DFT results

| Crystal | Space group | Method | Calculated energy gap [eV] |
|---|---|---|---|
| LaBiIn2O6 | Pmn21 | evGW0 | 4.47 |
| (As2H4)(H2S)6(As4S4)4 | P1 | r2SCAN+rVV10 | 2.06 |
| Rb2LiSbCl6 | Fm-3m | HSE06 | 3.73 |
| Cs2Mg24Te25 | I-4m2 | HSE06 | 2.43 |